DFT results

Task: estimate the HSE06 result for Hf substituting for Ca in Ca2GdO3 [C2/m] (1 in 8) (remark: doubtful: the cell isn't fully relaxed).
Answer: density of electronic states g(E) within roughly 0.4 eV on either side of the Fermi level 0.130 states/eV per atom, net spin magnetization integrated over the cell 0.070 Bohr magnetons and largest local spin magnetic moment μ<sub>spin</sub> 7.146 Bohr magnetons